compound  space group  case  functional  remark  core-level Zn 2p binding-energy shift (relative to the perfect crystal) [eV]
InGaZnO$_{4}$ (IGZO)  P2/m, monoclinic  Al–O complex (Al$_{Zn}$–O$_{i}$), Ga and Zn ordered in rows, charge -1, on the O site with 2 Ga at 1.89 to 1.90 Å and 2 Zn at 1.99 to 2.34 Å, atom: Zn with 6 O at 2.00 to 2.23 Å, 2.0 Å from the defect  PBEsol ΔSCF on r²SCAN geometries  such values missed their lab check, which had only other elements  -0.66